At the HISS level, hydrogen interstitial defect in amorphous In-Ga-Zn oxide of metal composition In:Ga:Zn = 3:1:1 (sample #4 (168 atoms), Fermi level at the CBM, relative to ½H$_{2}$) (remark: a learned potential made the glass; not checked against measurements) shows a formation energy at the most stable site in charge state +1 of -0.62 eV and a formation energy E$_{f}$ at the most favorable site for charge -1, with the -1 state restricted to the hydride of 0.61 eV.
At the HSE06 (relaxed in HSE06) level, hydrogen interstitial (H_i) in a-InGaZnO$_{4}$ quenched at a rate of 270 K/ps (sample #1 (168 atoms), Fermi level at the CBM, relative to ½H$_{2}$) (remark: a learned potential made the glass; not checked against measurements) shows a formation energy at the most stable site in charge state +1 of -0.91 eV, a formation energy E$_{f}$ at the most favorable site for charge -1, with the -1 state restricted to the hydride of 0.52 eV and a lowest formation energy over all sites for a hydroxyl next to two trapped electrons at charge -1 of 0.18 eV.
According to DD-PBE0, interstitial H in amorphous In-Zn oxide (In:Zn = 1:2) (156-atom sample no. 3, Fermi level at the conduction band minimum, against ½H2) (remark: a learned potential made the glass; not checked against measurements) has a formation energy at the most stable site in charge state +1 of -1.12 eV and a formation energy E$_{f}$ at the most favorable site for charge -1, with the -1 state restricted to the hydride of 0.44 eV.
At the HSE06 (relaxed in HSE06) level, missing oxygen atom in amorphous In-Ga-Zn oxide with In, Ga and Zn in the atomic ratio 1:3:2 (sample #6 (168 atoms), Fermi level at the CBM, relative to ½O$_{2}$) (remark: a learned potential made the glass; not checked against measurements) shows a formation energy at the most stable site in charge state +2 of 2.83 eV and a formation energy at the most stable site in charge state 0 of 2.54 eV.
At the DFT (r2SCAN) level, hydrogen interstitial defect in amorphous In-Ga-Zn oxide of metal composition In:Ga:Zn = 5:1:3 (sample #5 (168 atoms), Fermi level at the CBM, relative to ½H$_{2}$) (remark: a learned potential made the glass; not checked against measurements; the trap may ionise in a larger cell) shows a lowest formation energy over all sites for a hydroxyl next to two trapped electrons at charge -1 of 0.57 eV.
According to HISS, hydrogen interstitial defect in amorphous In-Ga-Zn oxide of metal composition In:Ga:Zn = 1:1:2 (sample #1 (162 atoms), Fermi level at the CBM, relative to ½H$_{2}$) (remark: a learned potential made the glass; not checked against measurements) has a formation energy at the most stable site in charge state +1 of -0.37 eV and a formation energy E$_{f}$ at the most favorable site for charge -1, with the -1 state restricted to the hydride of 0.27 eV.
At the HISS level, an O vacancy in amorphous In2O3 (180-atom sample no. 3, Fermi level at the conduction band minimum, against ½O2) (remark: a learned potential made the glass; not checked against measurements) shows a formation energy at the most stable site in charge state +2 of 2.54 eV and a formation energy at the most stable site in charge state 0 of 2.99 eV.
At the DD-PBE0 level, oxygen vacancy (V_O) in amorphous indium zinc oxide with In:Zn = 5:1 (sample #6 (174 atoms), Fermi level at the CBM, relative to ½O$_{2}$) (remark: a learned potential made the glass; not checked against measurements) shows a formation energy at the most stable site in charge state +2 of 1.83 eV and a formation energy at the most stable site in charge state 0 of 2.80 eV.
At the HISS level, interstitial H in non-crystalline In-Ga oxide of metal ratio In:Ga = 1:5 (sample #7 (180 atoms), Fermi level at the CBM, relative to ½H$_{2}$) (remark: a learned potential made the glass; not checked against measurements; includes a lasting rearrangement of the glass) shows a lowest formation energy over all sites for a hydroxyl next to two trapped electrons at charge -1 of 0.00 eV.
At the HSE06 (relaxed in HSE06) level, oxygen vacancy (V_O) in amorphous gallium zinc oxide with Ga:Zn = 1:2 (sample mean, E$_{F}$ at the conduction-band edge, referenced to ½O$_{2}$) (remark: a learned potential made the glass; not checked against measurements) shows a formation energy at the most stable site in charge state +2 of 3.13 eV and a formation energy at the most stable site in charge state 0 of 2.82 eV.
At the DD-PBE0 level, an O vacancy in amorphous Ga-Zn oxide (Ga:Zn = 5:1) (174-atom sample no. 3, Fermi level at the conduction band minimum, against ½O2) (remark: a learned potential made the glass; not checked against measurements; corrected for the glass's own relaxation) shows a formation energy at the most stable site in charge state +2 of 4.23 eV.
According to DFT (r2SCAN), hydrogen interstitial defect in amorphous In-Ga-Zn oxide of metal composition In:Ga:Zn = 2:1:3 (sample #7 (162 atoms), Fermi level at the CBM, relative to ½H$_{2}$) (remark: a learned potential made the glass; not checked against measurements) has a formation energy at the most stable site in charge state +1 of -1.20 eV and a formation energy E$_{f}$ at the most favorable site for charge -1, with the -1 state restricted to the hydride of 0.78 eV.
At the DD-PBE0 level, hydrogen interstitial defect in amorphous In-Ga-Zn oxide of metal composition In:Ga:Zn = 4:1:1 (sample #4 (174 atoms), Fermi level at the CBM, relative to ½H$_{2}$) (remark: a learned potential made the glass; not checked against measurements) shows a formation energy at the most stable site in charge state +1 of -1.25 eV and a formation energy E$_{f}$ at the most favorable site for charge -1, with the -1 state restricted to the hydride of 0.39 eV.
At the HISS level, missing oxygen atom in amorphous In-Ga-Zn oxide with In, Ga and Zn in the atomic ratio 3:2:1 (sample #7 (174 atoms), Fermi level at the CBM, relative to ½O$_{2}$) (remark: a learned potential made the glass; not checked against measurements) shows a formation energy at the most stable site in charge state +2 of 3.21 eV and a formation energy at the most stable site in charge state 0 of 2.75 eV.
According to hybrid DFT (HSE06), interstitial H in non-crystalline In-Ga oxide of metal ratio In:Ga = 2:1 (sample #8 (180 atoms), Fermi level at the CBM, relative to ½H$_{2}$) (remark: a learned potential made the glass; not checked against measurements; includes a lasting rearrangement of the glass) has a lowest formation energy over all sites for a hydroxyl next to two trapped electrons at charge -1 of 0.47 eV.
According to HISS, oxygen vacancy (V_O) in amorphous indium gallium oxide with In:Ga = 3:1 (sample #2 (180 atoms), Fermi level at the CBM, relative to ½O$_{2}$) (remark: a learned potential made the glass; not checked against measurements) has a formation energy at the most stable site in charge state +2 of 2.17 eV and a formation energy at the most stable site in charge state 0 of 3.07 eV.
According to hybrid DFT (HSE06), interstitial H in non-crystalline In-Ga oxide of metal ratio In:Ga = 1:1 (sample #2 (180 atoms), Fermi level at the CBM, relative to ½H$_{2}$) (remark: a learned potential made the glass; not checked against measurements; includes a lasting rearrangement of the glass) has a lowest formation energy over all sites for a hydroxyl next to two trapped electrons at charge -1 of 0.61 eV.
According to HISS, hydrogen interstitial defect in amorphous In-Ga-Zn oxide of metal composition In:Ga:Zn = 5:1:6 (sample #3 (162 atoms), Fermi level at the CBM, relative to ½H$_{2}$) (remark: a learned potential made the glass; not checked against measurements; includes a lasting rearrangement of the glass) has a lowest formation energy over all sites for a hydroxyl next to two trapped electrons at charge -1 of 0.07 eV.
According to hybrid DFT (HSE06), missing oxygen atom in amorphous In-Ga-Zn oxide with In, Ga and Zn in the atomic ratio 1:4:1 (sample #1 (174 atoms), Fermi level at the CBM, relative to ½O$_{2}$) (remark: a learned potential made the glass; not checked against measurements) has a formation energy at the most stable site in charge state +2 of 2.09 eV.
According to HISS, hydrogen interstitial defect in amorphous In-Ga-Zn oxide of metal composition In:Ga:Zn = 10:1:1 (sample #7 (177 atoms), Fermi level at the CBM, relative to ½H$_{2}$) (remark: a learned potential made the glass; not checked against measurements; includes a lasting rearrangement of the glass) has a lowest formation energy over all sites for a hydroxyl next to two trapped electrons at charge -1 of -0.53 eV.
According to DD-PBE0, oxygen vacancy (V_O) in amorphous indium zinc oxide with In:Zn = 1:1 (sample #7 (162 atoms), Fermi level at the CBM, relative to ½O$_{2}$) (remark: a learned potential made the glass; not checked against measurements) has a formation energy at the most stable site in charge state +2 of 1.95 eV and a formation energy at the most stable site in charge state 0 of 2.32 eV.
According to DD-PBE0, interstitial H in amorphous In-Ga-Zn oxide (In:Ga:Zn = 3:1:2) (168-atom sample no. 4, Fermi level at the conduction band minimum, against ½H2) (remark: a learned potential made the glass; not checked against measurements; includes a lasting rearrangement of the glass) has a lowest formation energy over all sites for a hydroxyl next to two trapped electrons at charge -1 of -0.25 eV.
At the HISS level, oxygen vacancy (V_O) in amorphous gallium zinc oxide with Ga:Zn = 2:1 (sample #7 (168 atoms), Fermi level at the CBM, relative to ½O$_{2}$) (remark: a learned potential made the glass; not checked against measurements) shows a formation energy at the most stable site in charge state 0 of 3.22 eV.
At the hybrid DFT (HSE06) level, oxygen vacancy (V_O) in amorphous indium zinc oxide with In:Zn = 1:5 (sample #2 (150 atoms), Fermi level at the CBM, relative to ½O$_{2}$) (remark: a learned potential made the glass; not checked against measurements) shows a formation energy at the most stable site in charge state +2 of 1.40 eV and a formation energy at the most stable site in charge state 0 of 2.60 eV.
According to HSE06 (relaxed in HSE06), amorphous Ga$_{2}$O$_{3}$ containing an H_i defect (sample #6 (180 atoms), Fermi level at the CBM, relative to ½H$_{2}$) (remark: a learned potential made the glass; not checked against measurements; includes a lasting rearrangement of the glass) has a lowest formation energy over all sites for a hydroxyl next to two trapped electrons at charge -1 of -0.15 eV.